DFT results

[HSE06 on r²SCAN+rVV10 geometries] wurtzite-type GaN with calcium substituted on 8.33% and tantalum on 4.17% of the cation sites, stress-free, one quasi-random Ga42Ca4Ta2N48 cell (remark: this method missed its lab check): calculated electronic band gap (counting any defect levels) = 2.81 eV